{"formula": "o-HfO2", "sg": "Pca21", "case": "vacancy-Ti pair (V_O–Ti_Hf), charge +1, spin 1/2, on the O site with 4 Hf at a mean 2.18 Å, about C1 symmetry, nucleus: Ti with 6 O at 1.91 to 2.30 Å, part of the defect and with the most spin", "xc": "HSE06", "remark": "not checked against measurements; the electron may be partly the host's own", "⁴⁷Ti quadrupolar coupling constant [MHz]": -7.68, "quadrupolar asymmetry parameter η_Q": 0.24}
{"formula": "a shorted capacitor of polar (Pca21) HfO2 (111) between Ru(0001) electrodes", "case": "10 cation planes thick, hcp Ru strained to fit the film, abrupt single-domain model, polarization counted from cubic fluorite", "xc": "PBEsol with a finer k-mesh on r2SCAN+rVV10 geometries", "remark": "the same calculation in r2SCAN+rVV10 missed its lab check; includes any change in the interface's bonding", "change in electron Schottky barrier height on polarization reversal (P away from minus toward the electrode) [eV]": -0.24}
{"formula": "Ge–O bond cleavage in Ge(OH)3-OSiH3 (a cluster model of SiGe oxide) by H3PO4 in aqueous solution", "case": "microsolvated by 2 extra waters, 1 mol/L etchant, associative route", "xc": "ωB97M-V/SMD//B3LYP-D4", "remark": "this method missed its lab check; the change with temperature is unreliable", "ΔG‡(80 °C, largest rise from reactants or any earlier minimum) [kJ mol⁻¹]": 51.4, "log10 of the Eyring rate constant per bond (s⁻¹) at 80 °C and 1 M etchant": 5.3, "ΔG‡(160 °C, largest rise from reactants or any earlier minimum) [kJ mol⁻¹]": 68.4, "log10 of the Eyring rate constant per bond (s⁻¹) at 160 °C and 1 M etchant": 4.7}
{"formula": "monoclinic ZrO2", "sg": "P21/c", "case": "Cl on O's site next to interstitial H, charge +1, spin 1/2, on the O site with 3 Zr at a mean 2.09 Å, about C1 symmetry, nucleus: Cl with 3 Zr at 2.44 to 2.64 Å and 4 O at 2.65 to 2.81 Å, part of the defect, 2.44 Å from the atom with the most spin", "xc": "HSE06", "remark": "this charge is never the stable one", "C_Q(³⁵Cl) [MHz]": 10.5, "quadrupolar asymmetry parameter η_Q": 0.62, "Voronoi spin population of the atom [electrons]": 0.021, "site-projected net spin of p character (PAW sphere) [electrons]": -0.003, "N_d↑ − N_d↓ in the atom's PAW sphere [electrons]": 0.006}
{"formula": "beta-Si3N4", "sg": "P63/m", "case": "vacancy-C pair (V_N–C_N), N sites: CN = 3 to Si, d_avg = 1.73 Å, and CN = 3 to Si, d_avg = 1.74 Å, M = 1 μB (q = -1), 0 μB (q = -2), metastable at q = -2", "xc": "DD-r2SCAN", "remark": "the pair isn't bound at some charges; such values missed their lab check", "vertical optical emission energy, conduction band to defect, charge -1 before capture [eV]": 1.21, "E_opt (vertical), electron photoionization to the conduction band from charge -2 [eV]": 3.58, "vertical emission energy for radiative capture of a hole by the defect in charge state -2 [eV]": 3.37, "vertical photoionization energy for hole emission from charge state -1 [eV]": 5.74}
{"formula": "Zr substituting for Co at the coincidence interface of Si-terminated CoSi2(111) with Ta-terminated WC-type TaN(0001)", "case": "one solute atom per 0.86 nm², matched at 7:12 surface cells, rotated by 10.9°, TaN strained by -2.2% and -2.2%", "xc": "r²SCAN", "remark": "this method missed its lab check; an idealized interface, with no sites tried inside the TaN; the conductor would break within itself first", "solute-induced change in the work of separation per solute atom in the Rice-Wang model, solute on the TaN side after fracture (negative = embrittling) [eV]": 0.71, "change in work of separation per unit area, solute on the TaN fracture surface [J/m2]": 0.13}
{"formula": "single Nb-for-Cu substitution 1.0 Å under the terminating Al plane of θ-CuAl2(001)", "xc": "rev-vdW-DF2", "remark": "this method missed its lab check on pure metals; reference state: a whole plane shifted sideways, so it may depend on the slab's size", "impurity segregation energy, E(this site) − E(same site type 3.5 Å deep) [eV]": -0.72}
{"formula": "reaction Al(Me-amd)(C2H5)* → Al(Me-amd)* + C2H5* on Al/Cu-terminated η2-CuAl(001) (axes b < c < a)", "case": "Me-amd: N,N'-dimethylacetamidinate", "xc": "rev-vdW-DF2", "remark": "a much lower path may exist", "Al–C distance in the transition state, breaking bond [angstrom]": 2.90, "absolute value of the transition-state imaginary frequency, frozen slab [1/cm]": 55, "q_Bader(ads) at the TS [e]": 0.18, "ZPE(TS) − ZPE(reactant state) [eV]": -0.04}
{"formula": "cubic Y2O3", "sg": "Ia-3", "case": "vacancy-Ca pair (V_O–Ca_Y), most favourable atomic arrangement for each defect charge", "xc": "DD-r2SCAN", "remark": "not checked against measurements", "relaxation volume of the defect with charge 0 [Å³]": 2.4}
{"formula": "monoclinic Ga2O3", "case": "O-site Si (Si_O), O site with CN = 3 (two neighbors are tetrahedral Ga), charge 0, Si off-center after relaxation, defect density 1E20/cm3, direction-averaged", "xc": "PBEsol (partly with r2SCAN force constants) + T-matrix and Boltzmann transport", "remark": "the same calculation in r2SCAN missed its lab check; probably a little high, from the phonon mesh", "drop in κ_lat at T = 300 K [%]": 23, "additional thermal resistivity at 300 K [m K/kW]": 17}
{"formula": "gaseous RhCl2Br", "case": "name: bromodichlororhodium", "xc": "G0W0@ωB97X-D3(BJ)//ωB97X-D3(BJ)", "remark": "not checked against measurements; a ground state's spin is unsure", "BE of occupied level 7 (levels counted from the highest, degeneracies grouped) [eV]": 12.9, "BE of occupied level 8 (levels counted from the highest, degeneracies grouped) [eV]": 13.5, "BE of occupied level 9 (levels counted from the highest, degeneracies grouped) [eV]": 14.0, "BE of occupied level 10 (levels counted from the highest, degeneracies grouped) [eV]": 24.3, "BE of occupied level 11 (levels counted from the highest, degeneracies grouped) [eV]": 25.1}
{"formula": "reaction Rh(C2H4)2(acac)* → Rh(C2H4)(acac)* + C2H4* on Rh(211) precovered with 11.2 B per nm²", "case": "1.78 nm² cell, acac: acetylacetonate", "xc": "r2SCAN+rVV10//rev-vdW-DF2", "remark": "the same calculation in rev-vdW-DF2 missed its lab check on clean surfaces' barriers; DFT didn't follow the whole path; the slab's lower magnetic state isn't used", "forward barrier E_a,fwd, referenced to the adsorbed reactant [eV]": 0.32, "saddle-point energy with respect to the gaseous reactant [eV]": -2.97}
{"formula": "gas-phase dissociative ionization e⁻ + TeMe(NEt2) → TeMe + NEt2⁺ (rearranged) + 2 e⁻", "xc": "B2GP-PLYP-D3(BJ)//ωB97X-D3(BJ)", "remark": "not checked against measurements", "thermodynamic threshold (T = 0 K) [eV]": 6.76}
{"formula": "additional Ni atom in porous low-k organosilicate (SiCOH) containing two CH3 groups for every three Si", "case": "in charge state +2, E_F = (E_VBM + E_CBM)/2, averaged over the most favourable site per cell", "xc": "DD-PBE0 on r2SCAN geometries", "remark": "not checked against measurements; the glass is a bond-switching model", "dissolution energy with respect to a free Ni atom [eV]": -1.10}
{"formula": "platinum film growth reaction PtF6(g) + 3 N2H4(g) → Pt(s) + 3 NHNH(g) + 6 HF(g)", "xc": "rev-vdW-DF2", "remark": "this method missed its lab check, putting depositions too far uphill", "reaction energy from total electronic energies [eV]": -4.53, "reaction free energy at 200 °C with each gas at 1 bar [eV]": -8.35, "reaction free energy at 300 °C with each gas at 1 bar [eV]": -9.05, "reaction free energy at 400 °C with each gas at 1 bar [eV]": -9.75}
{"formula": "LaF3(0001) facet", "case": "ligand transfer F* + SiF2Cl2 → Cl* + SiF3Cl, which hands Cl to a top La atom (originally bonded to 9 F), surface unit cell of 1.33 nm²", "xc": "RPBE//r2SCAN+rVV10", "remark": "r2SCAN+rVV10 missed its lab check on barriers; a higher saddle may lie on the way; other bonds change too; the saddle covers only part of the step", "E_a,rev (from the adsorbed products) [eV]": 0.71}
{"formula": "La-substituted Pbca Hf0.5Zr0.5O2 (antipolar orthorhombic), La/(all cations) = 12.5%, compensating O vacancy site fraction = 3.12%", "case": "in-plane cell vectors of the polar phase's (001) plane scaled by +2% biaxial strain, own orientation of lowest energy, one special quasi-random Hf14Zr14La4O62 cell", "xc": "r²SCAN", "remark": "not checked against measurements", "min(a_pc, b_pc, c_pc) [angstrom]": 5.030, "intermediate pseudocubic lattice parameter [angstrom]": 5.228, "length of the longest pseudocubic cell edge [angstrom]": 5.414}
{"formula": "tin impurity at the (11-24)[1-100] symmetric tilt boundary in hexagonal close-packed ruthenium", "case": "Ru substitutional site, 2.6 Å off the boundary plane, 1 solute/0.65 nm²", "xc": "r²SCAN", "remark": "this method missed its lab check", "segregation energy ΔE_seg from a bulk Ru substitutional site (negative if bound) [eV]": 0.16}
{"formula": "polar Pca2₁ phase of ZrO2 with 6.25 cat.% Sc and Cl on 3.12% of anion sites", "case": "0 GPa, Zr30Sc2O62Cl2 quasirandom supercell, single configuration", "xc": "r²SCAN", "average low-frequency dielectric constant at constant strain": 26.8, "ε_11^S (static, a = long axis)": 22.8, "b-axis static k value at fixed strain": 28.0, "static dielectric constant along the polar c axis at fixed strain": 29.6}
{"formula": "alpha-Al2O3", "sg": "R-3c", "case": "H-Zn pair (H_i–Zn_Al), spin-polarized, total moment 1 μB at charge state +1 and 0 μB at charge state 0", "xc": "r²SCAN", "mass-weighted displacement ΔQ between charge states +1 and 0 [amu^½ Å]": 1.39, "largest atomic displacement between the +1 and 0 charge states [angstrom]": 0.14}
{"formula": "single Pd dopant replacing a host atom 4.5 Å under the Ti(0001) surface", "xc": "BEEF-vdW on rescaled rev-vdW-DF2 geometries", "remark": "the same calculation in rev-vdW-DF2 missed its lab check on pure metals; magnetic, but relaxed without spin", "reaction energy ΔE for host + Pd(s) → Pd-substituted host + Ti(s) [eV]": -0.85}
{"formula": "clean (110) surface of copper", "case": "C atom (in C2H6N; bonded to 3 H and N; one of 2 alike) of the adsorbed product of the step SiMe3(NMe2) → SiMe3* + NMe2*, surface concentration Γ = 0.93 nm⁻²", "xc": "r2SCAN ΔSCF on r2SCAN+rVV10 geometries", "remark": "its lab check passed, but had no case like this; the product may have lower forms", "BE(C 1s) relative to the Fermi edge with single-line experimental calibration [eV]": 284.90}
{"formula": "amorphous Ga-Zn oxide (Ga:Zn = 2:1)", "case": "O atom (bonded to 1 Ga and 2 Zn; 2.62 Å from the defect) at an O vacancy with one H 2.2 Å away (charge -1; as H on metal; the missing O was bonded to 2 Ga and 1 Zn; the metals nearest to the vacant site are Ga at 1.2 Å, Zn at 1.9 Å, Ga at 2.4 Å, Ga at 2.7 Å and Zn at 3.1 Å)", "xc": "HSE06 on r2SCAN geometries", "remark": "such values missed their lab check; a learned potential made the glass; metals trap two of the electrons", "C_Q(¹⁷O) [MHz]": 6.17}
{"formula": "wurtzite GaN", "sg": "P63mc", "case": "Ga-site W (W_Ga), charge state +1, 2 unpaired electrons, free-carrier scattering neglected, defect concentration 1 × 10²⁰ cm⁻³, directionally averaged", "xc": "HSE06 (partly with r2SCAN force constants) + T-matrix and Boltzmann transport", "remark": "the same calculation in r2SCAN missed its lab check on dopants that give free carriers; the defect's scattering is probably a little low; leaves out scattering by the defect's spin or reorientation; from a small supercell, whose images affect the defect strongly", "lattice thermal conductivity κ_L at 300 K for a boundary mean free path of 20 nm [W/m·K]": 16.6, "lattice thermal conductivity κ_L at 300 K for a boundary mean free path of 100 nm [W/m·K]": 34.5, "lattice thermal conductivity κ_L at 300 K for a boundary mean free path of 1000 nm [W/m·K]": 56.9}
{"formula": "entrance complex for the Ga(CH3CH)(C2H5)2 + OH abstraction channel of the gas-phase O + Ga(C2H5)3 reaction", "case": "triplet spin state", "xc": "PBE0-D3(BJ)//ωB97X-D3(BJ)", "remark": "not checked against measurements", "enthalpy at 298 K with respect to the infinitely separated reactants [kJ mol⁻¹]": -154.3}
{"formula": "amorphous indium-zinc oxide (1:3 In:Zn)", "case": "O atom (neighbours Zn at 1.91 Å (which has 4 O), Zn at 1.93 Å (4 O), Zn at 1.98 Å (4 O), Zn at 1.99 Å (4 O)), defect-free, melt-quenched sample 7, broadened by 1 eV, energy scale aligned to the experimental peak of ZnO", "xc": "r2SCAN with half a core hole", "remark": "not checked against measurements; a learned potential made the glass", "O K-edge XAS peak cross-section (1st of 3 peaks) [Mb]": 1.16, "σ_peak (O K-edge, 2nd of 3 peaks) [Mb]": 1.05, "O K-edge XAS peak height (absolute cross section, 3rd of 3 peaks) [Mb]": 0.52}
{"formula": "Mn substituting for Al at the Σ5 (210)[001] symmetric tilt grain boundary in RuAl with the CsCl structure", "case": "1.19 nm² per solute atom", "xc": "RPBE", "remark": "not checked against measurements", "change in ideal work of separation per segregant atom, Rice-Wang thermodynamic model, segregant at its most favourable site on either fracture surface (negative if embrittling) [eV]": 0.11}
{"formula": "TaAs", "sg": "I41md", "case": "freestanding 1.17-nm-thick (001)-oriented thin film, asymmetric slab of 8 atomic layers, ordered F adlayer (8.4 atoms/nm²) on the Ta-terminated top surface, 300 K, transport along the lower-conductivity in-plane <100> direction", "xc": "PBEsol on rescaled r2SCAN geometries", "remark": "not checked against measurements", "width-normalized ballistic conductance at ΔE_F = -0.2 eV [G₀/nm]": 4.94, "width-normalized ballistic conductance at ΔE_F = -0.1 eV [G₀/nm]": 3.95, "width-normalized ballistic conductance at ΔE_F = +0.1 eV [G₀/nm]": 4.07, "width-normalized ballistic conductance at ΔE_F = +0.2 eV [G₀/nm]": 5.44}
{"formula": "zinc-blende GaAs", "sg": "F-43m", "case": "Zn-B pair (Zn_Ga–B_Ga), charge -1, atom: As with 1 B at 2.15 Å, 1 Zn at 2.47 Å and 2 Ga at 2.47 Å, 2.1 Å from the defect", "xc": "PBEsol ΔSCF on r2SCAN geometries", "remark": "such values missed their lab check; one k-point can split like atoms by about 0.3 eV", "ΔE_B(As 3d) relative to the perfect crystal [eV]": -0.27}
{"formula": "non-crystalline LaAlO3", "case": "reaction La-O + CH3OH → La-OCH3 + H-O of one molecule with one La-O bond, lowest located in a site search for this bond type", "xc": "r2SCAN on r2SCAN+rVV10 geometries", "remark": "the same calculation in r2SCAN+rVV10 missed its lab check on reaction energies; a learned potential made the glass; the search is unsure in glasses with a metal; the attacked bond doesn't fully break", "overall reaction energy from the free gas molecule and guest-free glass to the product (negative if downhill) [eV]": -0.86}
{"formula": "reaction Ir(C2H4)2(Cp)* → Ir(cyclo[CCHCHCHCH])(C2H4)2* + H* on Si-terminated IrSi(011) (axes b < a < c)", "xc": "harmonic transition-state theory on rev-vdW-DF2", "remark": "this method missed its lab check on barriers; the barrier may be far too high, as the path may not begin at the reactant's lowest pose", "log10 k_f(200 °C) in s⁻¹": 2.1, "log10 k_f(300 °C) in s⁻¹": 4.2, "log10 k_f(400 °C) in s⁻¹": 5.7, "log10 of the probability of reaction per surface impingement from the gas at 300 °C": -0.5}
{"formula": "bixbyite In2O3", "case": "In-site Ag (Ag_In), 6-coordinate In site, mean In–O bond length 2.19 Å, spin-only moments 0 μB (charge 0) and 1 μB (charge -1)", "xc": "r²SCAN", "remark": "such barriers missed their lab check, and real ones can be far lower", "height of the crossing point above the initial-state minimum in the configuration coordinate diagram, electron capture at q = 0 [eV]": 0.12, "non-radiative electron-capture barrier by Marcus theory, starting from charge state 0 [eV]": 0.12}